- WMoSe4 (P-6m2), neutral Se interstitial, 24-atom cell, from the pure elements: MACE-MPA-0 (machine-learned potential) (remark: doubtful: it includes the strain energy of another functional's geometry) ΔEf 3.3 eV
- orthorhombic W₃CrC₂N₂ (Fmm2, #42), neutral W vacancy (next to 4 C and 2 N), 24-atom supercell, -2.4% in-plane biaxial strain, (001)-oriented in the ordered crystal's frame, pure-element reservoirs: PBEsol ΔEf 3.7 eV
- tetragonal ReWO₆ (P4/mmm, #123), neutral Re vacancy, 32-atom supercell, elemental reference states: PET-OMAD-S (machine-learned potential) ΔEf 12.7 eV
- cubic GaInMn₆C₂ (Fm3̄m, #225), neutral Ga vacancy, 40-atom supercell, elemental reference states: SevenNet-0 (machine-learned potential) ΔEf 1.6 eV
- trigonal Al₃InN₃As (P3m1, #156), neutral As antisite on the Al site (next to 1 N), 32-atom supercell, +3% in-plane biaxial strain, (0001)-oriented in the ordered crystal's frame, pure-element reservoirs: PBE (remark: doubtful: it includes the strain energy of another functional's geometry) ΔEf 0.7 eV
- monoclinic Mo₂TiHfSi₄ (C2/m, #12), neutral Ti antisite on the Mo site, 32-atom supercell, elemental reference states: r2SCAN ΔEf -0.3 eV
- aluminum antimonide, neutral Al vacancy, 54-atom supercell, Sb-rich conditions: PET-OMat-S (machine-learned potential) ΔEf 2.1 eV
- WSTe (P3m1), neutral W vacancy (site 1 of 4), 36-atom cell, from the pure elements: r2SCAN (remark: doubtful: it includes the strain energy of another functional's geometry) ΔEf 2.3 eV